Computed values

Within r2SCAN, NbYSe$_{2}$Te$_{2}$ (P-6m2) is found to have a DOS within ~0.2 eV of E$_{F}$ of 0.770 states/eV per atom.
Ru$_{2}$CoHf$_{2}$Si$_{4}$ (Imm2) was studied in PBEsol, where its DOS within ~0.2 eV of E$_{F}$ equals 0.429 states/eV per atom.
cubic Laves phase Ni$_{2}$Hf was studied in PBEsol, where its DOS within ~0.2 eV of E$_{F}$ equals 0.634 states/eV per atom.
Ba2BiNbO6 (P4/mmm) (at 4.5 GPa) was studied in LAK, where its DOS within ~0.2 eV of E$_{F}$ equals 0.123 states/eV per atom.
Sc2FeAlO6 (Fm-3m) was studied in PBE, where its DOS within ~0.2 eV of E$_{F}$ equals 0.355 states/eV per atom, its spin polarisation in the vicinity of the Fermi level equals -97.07 % and its largest local magnetic moment (spin contribution) equals 0.950 μ_B.
Hg$_{2}$ScSbO$_{6}$ (Fm-3m) was studied in PBEsol (remark: doubtful), where its DOS within ~0.2 eV of E$_{F}$ equals 0.202 states/eV per atom.
Within PBEsol, SnIn (C222) is found to have a DOS within ~0.2 eV of E$_{F}$ of 0.496 states/eV per atom.
Within revTPSS, HfPt$_{4}$Si$_{3}$ (Pm) is found to have a DOS within ~0.2 eV of E$_{F}$ of 0.358 states/eV per atom.